Computed values

formula & symmetry & system & measured & method & remark & result \\
\hline
L21 Co$_2$FeAl (110) & - & 6.0 Å thick layer & - & PBEsol & - & DOS near E$_F$ (about ±0.2 eV) 0.847 states/eV per atom; spin polarisation of the electronic states near the Fermi level -37.72 %; max. atomic spin moment m$_s$ 2.685 Bohr magnetons \\
Fe$_5$Ni$_2$ & C2/m & - & - & PBE & - & net magnetic moment μ 1.9 μB per atom \\
Ru$_2$ZnSi & P4/mmm & - & - & PBEsol & - & DOS near E$_F$ (about ±0.2 eV) 0.882 states/eV per atom; avg. Fermi velocity v$_F$ 3.898 10⁵ m/s \\
TaSiC$_2$ (11$\bar{2}$0) & R3m & 6.4 Å thick layer & - & PBEsol & - & average distance from each atom to its closest neighbor 1.886 Å; slab thickness between the outermost nuclei 4.867 Å; closest atom–atom distance 1.796 Å \\
Na$_2$MnTa$_3$O$_8$ & R3m & - & - & PBEsol & - & net magnetic moment μ 0.2 μB per atom \\
fluorite-type BaCl$_2$ & - & - & - & HSEsol & - & calculated E$_g$^dir 6.790 eV \\
geikielite (MgTiO$_3$) & R$\bar{3}$ & N on the O site, 16.7% N-doped & undoped MgTiO3 (geikielite, R-3): band gap = 3.7 eV & HSEsol & doubtful & calculated maximum bandgap in the neighbourhood of the Fermi energy 2.219 eV \\
SiGe & P1 & neutral Ge-on-Si antisite (site 1 of 5), 30-atom simulation cell & - & r2SCAN & - & average outward displacement of the defect's nearest neighbors 0.037 Å; maximum atomic displacement in the host lattice 0.040 Å \\
WMoN$_2$ & Pnnm & - & - & PBEsol & - & DOS near E$_F$ (about ±0.2 eV) 0.441 states/eV per atom \\
InGaSSe & P3m1 & neutral vacancy on the Se sublattice (next to 3 Ga), 32-atom simulation cell & - & PBE+D3(BJ) & - & average outward displacement of the defect's nearest neighbors -0.169 Å; maximum atomic displacement in the host lattice 0.171 Å \\
Ta2SiC & P4/mmm & - & - & LDA & - & DOS near E$_F$ (about ±0.4 eV) 0.470 states/eV per atom \\
CdZn4Se5 & R3m & (11-20) surface, 6.2 Å film & - & r2SCAN & doubtful: it includes the strain energy of another functional's geometry & surface energy 0.4 J m-2 \\